Calculated properties

rVV10 predicts that Ga$_3$Ge$_2$ (R$\bar{3}$m) (on the lattice of Sn3Ge2) (remark: doubtful: a control may not isolate what it is meant to, or may not be quite as described) has a N(E) within ~0.2 eV of E$_F$ of 0.386 states/eV per atom.
rev-vdW-DF2 gives HfTiGeSi$_3$ (C2) (+1.5% shear strain between [001] and [010]) a N(E) within ~0.2 eV of E$_F$ of 0.345 states/eV per atom, an E$_{strained}$ − E$_{unstrained}$ of 0.790 meV per atom and a shearing stress (τ) of 1.081 GPa.
r2SCAN gives Pb2SnRuO6 (P4/mmm) (remark: doubtful) a N(E) within ~0.2 eV of E$_F$ of 0.199 states/eV per atom and a maximum site-projected spin moment of 1.438 μB.
PW91 predicts that Cd$_7$Sn (P4/mmm) has a N(E) within ~0.2 eV of E$_F$ of 0.379 states/eV per atom.
r2SCAN gives TiWC$_2$ (P4/mmm) a N(E) within ~0.2 eV of E$_F$ of 0.360 states/eV per atom, a ⟨v$_F$⟩ of 7.316 10⁵ m/s, a Hill shear modulus of 234.7 GPa, a Young's modulus (Voigt–Reuss–Hill average) of 569.7 GPa, an elastic stiffness c11 of 634.4 GPa and an elastic stiffness c12 of 228.1 GPa.
PBE predicts that cubic zirconium(III) nitride has a N(E) within ~0.2 eV of E$_F$ of 0.338 states/eV per atom and a ⟨v$_F$⟩ of 10.12 10⁵ m/s.
r2SCAN predicts that Ni$_4$AuCuSn$_2$ (R$\bar{3}$m) (+3% biaxial strain in the (0001) plane) has a N(E) within ~0.2 eV of E$_F$ of 0.504 states/eV per atom.
PW91 predicts that W$_5$Co (Cmmm) (at 7.5 GPa) has a N(E) within ~0.2 eV of E$_F$ of 0.887 states/eV per atom, a spin polarisation near the Fermi level of -17.95 % and a maximum site-projected spin moment of 1.240 μB.